Computed values

r²SCAN+rVV10 gives ordered K$_{0.25}$Li$_{0.75}$CaCl$_3$ in #204 a formation enthalpy of -2.5 eV/atom.

r2SCAN predicts that CaMgPd in Pnma has a formation enthalpy of -0.6 eV/atom.

r²SCAN+rVV10 gives Na2PbUSe4 in P2/m a formation enthalpy of -1.3 eV/atom.

r2SCAN gives RbAg$_2$PO$_4$ in #121 a formation enthalpy of -1.6 eV/atom.

r²SCAN+rVV10 predicts that Ba$_4$RhAsI$_2$ in #10 has a formation enthalpy of -1.4 eV/atom.

r²SCAN+rVV10 gives ICl5 in Pm a formation enthalpy of -0.2 eV/atom.

r2SCAN predicts that ZnMn$_4$N$_3$ in #194 has a formation enthalpy of -0.5 eV/atom.

r2SCAN predicts that CuPdPtSe$_4$ in #74 has a formation enthalpy of -0.3 eV/atom.

r2SCAN predicts that HgAt$_2$O$_6$ in #4 has a formation enthalpy of -0.4 eV/atom.

r²SCAN+rVV10 predicts that Rb4P2Se9 in C2/c has a formation enthalpy of -0.8 eV/atom.

r2SCAN gives NiRhCuSb in F-43m a formation enthalpy of -0.1 eV/atom.

r²SCAN+rVV10 predicts that BaLa$_5$P$_6$ in #12 has a formation enthalpy of -1.6 eV/atom.